First-principles data

Calculations on the (1 1 0) surface plane of tetragonal Ru₂Al₃ in I4/mmm (d_slab = 4.3 Å) with r²SCAN yield an average nearest-neighbor distance of 2.536 Å, a slab thickness between the outermost nuclei of 2.267 Å and a shortest nearest-neighbor distance of 2.534 Å.
Calculations on the (1 1 0) surface plane of orthorhombic Cs₂Pt₂NiSe₄ in Fmmm (d_slab = 11.3 Å) with r²SCAN yield an average nearest-neighbor distance of 2.640 Å, a slab thickness between the outermost nuclei of 9.425 Å and a shortest nearest-neighbor distance of 2.315 Å.
With r²SCAN, we obtain for the (010) surface of Ca2Ni in Pnma (9.9 Å film) an average nearest-neighbor distance of 2.632 Å, a slab thickness between the outermost nuclei of 8.130 Å and a shortest nearest-neighbor distance of 2.254 Å.
Calculations on the (1 1 0) surface plane of tetragonal Ga₂SiSe in I4̄2d (d_slab = 6.0 Å) with HSE yield an average nearest-neighbor distance of 2.434 Å, a slab thickness between the outermost nuclei of 5.114 Å and a shortest nearest-neighbor distance of 2.395 Å.
Calculations on the (1 1 0) surface plane of tetragonal RuPtNi₂ in P4/mmm (d_slab = 7.4 Å) with r²SCAN yield an average nearest-neighbor distance of 2.481 Å, a slab thickness between the outermost nuclei of 5.658 Å and a shortest nearest-neighbor distance of 2.446 Å.
With r²SCAN+rVV10, we obtain for a sheet of orthorhombic CdSnSCl₂ in Cmcm (1 ML) an average nearest-neighbor distance of 2.628 Å, a height difference Δz between the highest and lowest atoms of 4.855 Å, a unit-cell edge length a of 3.813 Å and a lattice parameter b of 10.11 Å.
Calculations on the (112̄0) surface plane of trigonal TiRhZn in P3̄m1 (d_slab = 8.7 Å) with r²SCAN yield an average nearest-neighbor distance of 2.521 Å, a slab thickness between the outermost nuclei of 6.786 Å and a shortest nearest-neighbor distance of 2.381 Å.
Calculations on the (110) surface of Ti2TaGe in P4/mmm (7.0 Å film) with r²SCAN yield an average nearest-neighbor distance of 2.716 Å, a slab thickness between the outermost nuclei of 5.247 Å and a shortest nearest-neighbor distance of 2.680 Å.
With r²SCAN, we obtain for the (1 0 0) surface plane of orthorhombic YNiO₃ (d_slab = 5.5 Å) an average nearest-neighbor distance of 1.923 Å, a slab thickness between the outermost nuclei of 4.571 Å and a shortest nearest-neighbor distance of 1.828 Å.
Calculations on the (1 1 0) surface plane of cubic Ta₂VFe in Fm3̄m (d_slab = 8.7 Å) with r²SCAN yield an average nearest-neighbor distance of 2.574 Å, a slab thickness between the outermost nuclei of 6.643 Å and a shortest nearest-neighbor distance of 2.480 Å.
With r²SCAN, we obtain for the (1 1 0) surface plane of tetragonal Nb₄VMn₅ in P4/mmm (d_slab = 4.2 Å) (remark: doubtful) an average nearest-neighbor distance of 2.570 Å, a slab thickness between the outermost nuclei of 2.497 Å and a shortest nearest-neighbor distance of 2.488 Å.
With r²SCAN, we obtain for the (1 1 0) surface plane of tetragonal Ta₅W₄Cu in P4/mmm (d_slab = 9.1 Å) an average nearest-neighbor distance of 2.694 Å, a slab thickness between the outermost nuclei of 6.768 Å and a shortest nearest-neighbor distance of 2.635 Å.
Calculations on the (10-10) surface of V2ZnN in P63/mmc (9.9 Å film) with r²SCAN yield an average nearest-neighbor distance of 2.103 Å, a slab thickness between the outermost nuclei of 8.594 Å and a shortest nearest-neighbor distance of 1.923 Å.
With HSE, we obtain for the (112̄0) surface plane of rhombohedral RhAl₃S₆ in R3̄ (d_slab = 12.0 Å) an average nearest-neighbor distance of 2.313 Å, a slab thickness between the outermost nuclei of 11.69 Å and a shortest nearest-neighbor distance of 2.215 Å.
With r²SCAN, we obtain for the (1 1 0) surface plane of cubic NaBa₂RuO₆ in Fm3̄m (d_slab = 5.8 Å) an average nearest-neighbor distance of 2.069 Å, a slab thickness between the outermost nuclei of 5.029 Å and a shortest nearest-neighbor distance of 1.765 Å.
With r²SCAN, we obtain for the (0 1 0) surface plane of orthorhombic Zr₂Ta₂MoC₅ in Imm2 (d_slab = 9.0 Å) an average nearest-neighbor distance of 2.162 Å, a slab thickness between the outermost nuclei of 6.886 Å and a shortest nearest-neighbor distance of 1.979 Å.
With r²SCAN, we obtain for the (110) surface of WVO4 in I41md (4.7 Å film) an average nearest-neighbor distance of 1.856 Å, a slab thickness between the outermost nuclei of 4.828 Å and a shortest nearest-neighbor distance of 1.797 Å.
With GGA-PBEsol, we obtain for a (110) film of PtAg (approx. thickness: 8 Å, orientation: {100} (parent cubic basis), substitution: Cd for outermost Ag) an average nearest-neighbor distance of 2.738 Å, a height difference Δz between the highest and lowest atoms of 6.392 Å and a nearest-neighbor distance between a substituted site and the rest of the film of 2.754 Å.
Calculations on the (101̄0) surface plane of hexagonal Ca₂RhZn₃ in P6₃/mmc (d_slab = 9.2 Å) with r²SCAN yield an average nearest-neighbor distance of 2.741 Å, a slab thickness between the outermost nuclei of 7.950 Å and a shortest nearest-neighbor distance of 2.515 Å.
Calculations on the (1 0 0) surface plane of orthorhombic HfSi₂C₃ in Imm2 (d_slab = 4.8 Å) with HSE yield an average nearest-neighbor distance of 1.882 Å, a slab thickness between the outermost nuclei of 3.564 Å and a shortest nearest-neighbor distance of 1.803 Å.
With GGA-PBEsol, we obtain for the (112̄0) surface plane of rhombohedral NaTmS₂ in R3̄m (d_slab = 3.9 Å) an average nearest-neighbor distance of 2.588 Å, a slab thickness between the outermost nuclei of 2.127 Å and a shortest nearest-neighbor distance of 2.534 Å.
With r²SCAN, we obtain for the (100) surface of FeCoNi3 in I4mm (4.9 Å film) an average nearest-neighbor distance of 2.375 Å and a shortest nearest-neighbor distance of 2.299 Å.
Calculations on the (1 0 0) surface plane of monoclinic Pt₂Ni₈Ga in C2/m (d_slab = 12.3 Å) with r²SCAN yield an average nearest-neighbor distance of 2.460 Å, a slab thickness between the outermost nuclei of 11.65 Å and a shortest nearest-neighbor distance of 2.399 Å.
With r²SCAN, we obtain for the (0 0 1) surface plane of orthorhombic BaAsF in Cmcm (d_slab = 10.8 Å) an average nearest-neighbor distance of 2.516 Å, a slab thickness between the outermost nuclei of 8.581 Å and a shortest nearest-neighbor distance of 2.348 Å.
With r²SCAN, we obtain for the (0 1 0) surface plane of orthorhombic CaNbBi₂O₈ in Cmmm (d_slab = 10.7 Å) an average nearest-neighbor distance of 2.047 Å, a slab thickness between the outermost nuclei of 9.875 Å and a shortest nearest-neighbor distance of 1.835 Å.
Calculations on the (100) surface of NaMgSb in P4/nmm (11.5 Å film) with r²SCAN yield an average nearest-neighbor distance of 2.923 Å, a slab thickness between the outermost nuclei of 9.394 Å and a shortest nearest-neighbor distance of 2.716 Å.
With GGA-PBEsol, we obtain for a (101) film of TaRu5Si4 (about 9 Å thick (on the ordered crystal's own axes), with Ir for the outermost Ru) an average nearest-neighbor distance of 2.444 Å, a height difference Δz between the highest and lowest atoms of 7.605 Å and a nearest-neighbor distance between a substituted site and the rest of the film of 2.438 Å.
With GGA-PBEsol, we obtain for the (1 0 0) surface plane of tetragonal MnCo₃ in I4/mmm (d_slab = 3.5 Å) an average nearest-neighbor distance of 2.372 Å, a slab thickness between the outermost nuclei of 3.077 Å and a shortest nearest-neighbor distance of 2.320 Å.
Calculations on the (0 1 0) surface plane of monoclinic YPt₂In in P2₁/m (d_slab = 10.9 Å) with r²SCAN yield an average nearest-neighbor distance of 2.785 Å, a slab thickness between the outermost nuclei of 8.861 Å and a shortest nearest-neighbor distance of 2.737 Å.
With r²SCAN, we obtain for the (1 0 0) surface plane of orthorhombic FrAgS in Cmcm (d_slab = 10.7 Å) an average nearest-neighbor distance of 2.780 Å, a slab thickness between the outermost nuclei of 7.248 Å and a shortest nearest-neighbor distance of 2.362 Å.
Calculations on the (1 1 0) surface plane of tetragonal VNi in P4/mmm (d_slab = 8.8 Å) with r²SCAN yield an average nearest-neighbor distance of 2.453 Å, a slab thickness between the outermost nuclei of 7.004 Å and a shortest nearest-neighbor distance of 2.428 Å.
With r²SCAN, we obtain for the (1 0 1) surface plane of tetragonal La₄RhPd in P4/mcc (d_slab = 7.1 Å) an average nearest-neighbor distance of 2.804 Å, a slab thickness between the outermost nuclei of 5.772 Å and a shortest nearest-neighbor distance of 2.490 Å.